| Compound | Case | Method | Minimum Zn–Rh separation [Å] | Bader charge of the Zn solute [e] | Normal expansion relative to the clean grain boundary [Å] |
|---|---|---|---|---|---|
| Zn-doped Σ5 (210)[001] symmetric tilt grain boundary in fcc Rh | substitutional at Rh site, 6.19 solute atoms/nm² | r2SCAN | 2.37 | 0.43 | -0.11 |